Computed values

Crystal, Symmetry, System, Method, Remark, Result
"Al(CH3CH(CH2)CH3)(Cp)_ads → Al(Cp)_ads + CH3CH(CH2)CH3_ads on Al3Sc(111) (Al/Sc termination, Cp = cyclopentadienyl)", -, -, r2SCAN+rVV10//rev-vdW-DF2, this method puts whole depositions too far uphill, "surface reaction energy ΔE, each adsorbate in its own cell -0.22 eV"
HfO2, Pca21, interstitial W, DD-RSH-CAM, a lower state may be missing; this method missed its lab check on levels, no-phonon line energy for electron trapping by the defect in charge state +4 3.85 eV; relaxation energy for electron capture in charge state +4 1.02 eV; mean phonon energy ħω for electron capture at q = +4 77 meV; lower bound on the Huang–Rhys factor S for electron capture in charge state +4 13.1; classical nonradiative multiphonon (NMP) barrier for electron capture in charge state +4 1.98 eV; vertical emission energy for radiative electron capture by the +4 state 2.84 eV
isolated O⁰–Cs⁰ atom pair, -, "lowest electronic state found, head-on collision, by centre-of-mass energy", scalar-relativistic MP2, not checked against measurements, r_min(E = 1000 eV) 0.4772 Å; r_min(E = 3000 eV) 0.3109 Å
a-In-Ga-O (cation ratio In:Ga = 2:1), -, "O atom (bonded to 2 In and 1 Ga; 3.91 Å from the defect) at interstitial H (charge -1; as a hydroxyl; nearest metals In at 2.4 Å, In at 2.5 Å, In at 2.6 Å, Ga at 2.8 Å and In at 3.1 Å)", HSE06 on r2SCAN geometries, "such values missed their lab check; a learned potential made the glass; the structure isn't a minimum in HSE06; it may ionize in a larger cell; metals trap two of the electrons, and in HSE06 such forms are almost never as stable as charge +1", electric quadrupole coupling constant C_Q of the O-17 nucleus 5.08 MHz